First-principles data

Calculations on the etch step CF4(g) → CF3 (on 3 Mo) + F (on 1 Mo) (CF4 breaking its C-F bond) on bare β-Mo2N(001) (1.44 nm² cell) with RPBE//r²SCAN+rVV10 (remark: not checked against measurements; its electronic state is in doubt; r2SCAN+rVV10's magnetism here may be an artefact; the surface is metastable, as it has a lower form) yield an adsorption energy of the unreacted molecule (negative = exothermic) of 0.26 eV and a ΔE from the separated reactants to the product of -1.44 eV.
Calculations on the reaction cyclo[CH(CH3)CH2CH2CH2CH2]* → cyclo[C(CH3)CH2CH2CH2CH2]* + H* on Si-terminated HfSi(210) (axes b < c < a) with RPBE//rev-vdW-DF2 (remark: not checked against measurements) yield a ΔE_rxn (species adsorbed separately) of 0.93 eV.
With r²SCAN+rVV10//rev-vdW-DF2, we obtain for the bond scission of adsorbed CHCCHCHO that gives CHCHCCH* and O* on platinum (111) (remark: the same calculation in rev-vdW-DF2 missed its lab check) an Ea from the adsorbed reactant of 1.75 eV.
With hybrid DFT (HSE06), we obtain for nitrogen substituting for oxygen together with added hydrogen near the amorphous SiO2/amorphous InGaZnO4 interface (6.3 Å from interface 2 on the amorphous InGaZnO4 side) (remark: one site in one model; the passivant doesn't stay bonded at the defect) a net spin magnetic moment in charge state +4 of 0.00 μB.
With optB88-vdW//rev-vdW-DF2, we obtain for the RuH2(PF3)4* → RuH2(PF3)3* + PF3* step on Al-terminated RuAl(100) already holding 1.9 CH3CH(CH2)CH3* per nm² (surface cell area 1.61 nm²) (remark: the same calculation in rev-vdW-DF2 missed its lab check on clean surfaces' barriers; an adsorbed state may be short-lived; further bonds break past the saddle) an Ea from the adsorbed reactant of 0.50 eV.
With HISS, we obtain for a Ge vacancy near the SiO2/relaxed Si0.25Ge0.75(001) interface (2.1 Å into the Si0.25Ge0.75 from interface 2, site bonded to 2 Ge + 2 Si, EF at the Si0.25Ge0.75 VBM, vs. Ge) (remark: one site in one model; not converged with the cell's size; not checked against measurements) an E_f (q = +1) of 3.47 eV and an E_f (q = 0) of 3.43 eV.
With DFT (r2SCAN), we obtain for an O atom (bonded to 2 In and 1 Ga at 1.87 to 2.24 Å) in amorphous indium gallium oxide with an atomic In:Ga ratio of 3:1 (no defects, quench #6) (remark: such values missed their lab check; a learned potential made the glass) a NQCC C_Q for ¹⁷O of 4.12 MHz and an asymmetry parameter η of the electric field gradient tensor of 0.77.
With RPBE//r²SCAN+rVV10, we obtain for the reaction O-H* + Co(acac)2 → O-Co(acac)* + Hacac (first ligand exchange) on α-cristobalite SiO2(101) with 4.9 single Si-OH groups per nm² (1.63 nm² surface cell) (remark: r2SCAN+rVV10 missed its lab check on barriers) an activation energy from the adsorbed state of 0.48 eV, a barrier for the back reaction of the adsorbed products of 0.01 eV and an energetic span of the reaction path, desorption included (largest rise from any state to a later one) of 1.01 eV.
With rev-vdW-DF2, we obtain for the reaction H2* → 2 H* on Ru(10-15) precovered with 1.8 dmpd per nm² (1.69 nm² cell, dmpd: 2,4-dimethylpentadienyl) (remark: this method missed its lab check on clean surfaces' barriers; any barrier to entering the layer is left out) an apparent activation barrier, referenced to the gas-phase reactant of -0.54 eV.
With RPBE//rev-vdW-DF2, we obtain for the bond scission of adsorbed CHCHCCH that gives CHCCHC* and H* on iridium (100) an Ea from the adsorbed reactant of 0.87 eV.
With HSE06 + one-dimensional multiphonon theory, we obtain for a defect pair of a vacant Zn site and a F atom occupying an O lattice site in wurtzite zinc(II) oxide (total magnetization (μB): 1 for q = 0, 0 for q = -1) (remark: from an extrapolated curve; near or past the s-wave limit, so it only shows fast capture; such values missed their lab check badly, and real capture can be far faster) a direct MPE hole capture cross section at 300 K (initial charge -1) of 5.4e-13 cm², a direct MPE hole capture cross section at 150 K (initial charge -1) of 9.4e-13 cm², a direct MPE hole capture cross section at 450 K (initial charge -1) of 4.2e-13 cm², a nonradiative hole capture coefficient at 300 K, direct multiphonon emission, for a centre initially in charge state -1 of 4.9e-06 cm³/s and an activation energy of the hole capture cross section near 300 K for charge state -1 of -0.02 eV.
Calculations on gaseous Al(iBu)3 (name: triisobutylaluminium (TIBA)) with G0W0@ωB97X-D3(BJ)//ωB97X-D3(BJ) (remark: not checked against measurements) yield a binding energy of occupied level 8, counted from the highest, with levels of like energy grouped of 14.2 eV, a binding energy of occupied level 9, counted from the highest, with levels of like energy grouped of 14.8 eV, a binding energy of occupied level 10, counted from the highest, with levels of like energy grouped of 15.1 eV, a binding energy of occupied level 11, counted from the highest, with levels of like energy grouped of 15.7 eV, a binding energy of occupied level 12, counted from the highest, with levels of like energy grouped of 18.5 eV and a binding energy of occupied level 13, counted from the highest, with levels of like energy grouped of 21.4 eV.
With binary-encounter-Bethe (BEB) theory on G0W0 levels//ωB97X-D3(BJ), we obtain for gaseous Si2Br6 (name: hexabromodisilane) (remark: not checked against measurements) an electron energy at the ionization cross section maximum of 60 eV.
With HSE06-D3(BJ)//r²SCAN+rVV10, we obtain for the ligand transfer O* + NbCl5 → O-NbCl4* + Cl*, which hands Cl to a top Al atom (originally bonded to 3 O) on bare amorphous Al2O3 (1.11 nm² cell) (remark: not checked against measurements; one patch of a glass that a learned potential made) a ΔE from the separated reactants to the product of -2.55 eV.
Calculations on Re on Mg's site in MgO (Fm-3m) (net spin 2 μB at charge +3 and 3 μB at charge +2) with hybrid DFT (HSE06) yield an ε(2+/3+) − Ev of 1.08 eV and an Ec − ε(2+/3+) of 5.46 eV.
Calculations on near-interfacial O_i defect in an a-HfO2/a-InGa3Zn2O8 stack (located 0.1 Å from interface 2 within a-HfO2, at q = +2 bonded to 1 Hf + 2 O, at q = -2 bonded to 2 Hf + 1 In) with TASK (remark: one site in one model; one charge is only metastable; the glass itself may hold the carrier; the same calculation in HSE06 missed its lab check) yield an ε(+2/+1) − E_VBM, a-InGa3Zn2O8 of -0.82 eV and an ε(+1/0) − E_VBM, a-InGa3Zn2O8 of -0.45 eV.
With DFT (r2SCAN), we obtain for an O atom (bonded to 1 Ga and 3 Zn; 3.19 Å from the defect) at an O vacancy (charge 0; the missing O was bonded to 1 Ga and 3 Zn; nearest metals Zn at 1.4 Å, Zn at 1.8 Å, Zn at 1.9 Å, Ga at 3.0 Å and Zn at 3.4 Å) in amorphous gallium zinc oxide with an atomic Ga:Zn ratio of 1:5 (remark: not checked against measurements; a learned potential made the glass; includes a lasting rearrangement of the glass; with the core hole its sign may differ) an initial-state oxygen 1s core-electron binding energy minus its mean value in the film without defects of 0.34 eV and a defect-induced initial-state shift in the O 1s binding energy of the same atom of -0.30 eV.
With LAK on r²SCAN geometries, we obtain for a Zn atom (bonded to 3 O; to 4 O without the defect; 2.00 Å from the defect) at an O vacancy (charge 0; the missing O was bonded to 2 Ga and 1 Zn; nearest metals Ga at 1.5 Å, Ga at 1.7 Å, Zn at 2.0 Å, Zn at 3.5 Å and Ga at 3.6 Å) in amorphous phase of In-Ga-Zn-O with 1:1:2 cation stoichiometry (remark: such values missed their lab check; a learned potential made the glass) a ⁶⁷Zn NQCC (C_Q) of 26.5 MHz.
Calculations on gaseous NMe2 (name: dimethylaminyl radical) with binary-encounter-Bethe (BEB) theory on G0W0 levels//ωB97X-D3(BJ) (remark: not checked against measurements) yield a 10 eV total electron ionisation (EI) cross-section of 0.00887 Å², a 12 eV total electron ionisation (EI) cross-section of 0.291 Å², a 15 eV total electron ionisation (EI) cross-section of 0.883 Å², a 20 eV total electron ionisation (EI) cross-section of 2.62 Å², a 30 eV total electron ionisation (EI) cross-section of 5.35 Å² and a 50 eV total electron ionisation (EI) cross-section of 7.68 Å².
Calculations on gaseous CuCl(PMe3) (name: chloro(trimethylphosphine)copper) with CCSD(T)//ωB97X-D3(BJ) (remark: not checked against measurements) yield a vertical IP of 9.11 eV and an adiabatic ionisation energy of 8.83 eV.
With r²SCAN+rVV10, we obtain for a C atom (in C2H6HfN; bonded to 3 H and N; one of 2 alike) of the adsorbed product of the step O-H* + (O)2Hf(NMe2)2* → (O)3Hf(NMe2)* + HNMe2 (earlier: Hf(NMe2)4 binds at O-H and loses NMe2 as HNMe2, then the grafted group loses NMe2 as HNMe2 to another O-H) on (001)-oriented monoclinic HfO2 after surface hydroxylation (7.6 × 10¹⁴ OH/cm² in bridging sites) (0.95 nm⁻² coverage) (remark: the product may have lower forms) a shortest C-H bond distance of 1.09 Å, a distance from C to its farthest bonded H neighbor of 1.10 Å, a length of the C–N bond of 1.45 Å and a height relative to the topmost heavy atom of the surface before adsorption of 3.9 Å.
Calculations on the decomposition of Al(CH3)3* to Al(CH3)2* + CH3* on CH2CHCH2-covered Al/Co-terminated CoAl(110) at 3.3 CH2CHCH2/nm² (surface cell area 0.91 nm²) with rev-vdW-DF2 (remark: this method missed its lab check on clean surfaces' barriers; only an estimate, as no saddle converged; DFT didn't follow the whole path; the clean surface's value is doubtful) yield an ETS(covered) − ETS(clean), both relative to the gas phase of 0.84 eV.
Calculations on on-surface decomposition of Al(CH3CH(CH2)CH3)2I* to Al(CH3CH(CH2)CH3)2* and I* on Al/Cu-terminated η2-CuAl(001) (b < c < a convention) with rev-vdW-DF2 yield an Al-I separation at the saddle point for the dissociating bond of 4.08 Å, a TS imaginary mode frequency with a frozen slab (absolute value) of 25 cm-1, a net Bader charge on the adsorbate in the activated complex of -0.33 e and a ZPE difference between transition state and initial state of -0.05 eV.
Calculations on ZrO2 with the monoclinic P21/c structure and dual cation substitution by Y (6.25%) and Mo (3.12%) (fully relaxed Zr29Y2MoO64 supercell, one special quasi-random structure) with DFT (LDA) (remark: not checked against measurements) yield a shortest pseudocubic lattice parameter of 5.094 Å, an intermediate pseudocubic lattice constant of 5.191 Å and a longest pseudocubic lattice parameter of 5.244 Å.